With r2SCAN meta-GGA, we obtain for HfSnSi2O8 (P2) an electron effective mass of 0.49 m_0.

Measurements on unstrained TiO2 (anatase, I41/amd) find an electron mass of 1 m_e (smallest effective mass, slightly oxygen-deficient). With GFN1-xTB (tight binding), we obtain for titanium dioxide(B) (biaxially strained by -0.75% in the (100) plane) (remark: doubtful) an electron effective mass of 2.43 m_0.

With DFT (PBEsol), we obtain for Zn<sub>2</sub>Cd<sub>4</sub>SeS<sub>5</sub> (#156) an electron effective mass of 0.11 m_0.

With DFT (PBE), we obtain for Te2Ta2O9 (Fdd2) (on the lattice of Te2V2O9) an electron effective mass of 0.74 m_0.

With vdW-DF-C09, we obtain for Al<sub>5</sub>GaInAs<sub>7</sub> (#8) (uniaxial strain ε = +2% along [010]) an electron effective mass of 0.08 m_0.

Calculations on ordered Sn<sub>0.375</sub>Si<sub>0.625</sub> (#215) with DFT (PBEsol) yield an electron effective mass of 0.17 m_0.

With DFT (PBE), we obtain for ordered Cd<sub>0.25</sub>Zn<sub>0.75</sub>Se (#25) (biaxially strained by +3.6% in the (100) plane) an electron effective mass of 0.07 m_0.

With TPSS, we obtain for ordered SnS<sub>0.25</sub>Se<sub>1.75</sub> (#6) (remark: doubtful) an electron effective mass of 0.32 m_0.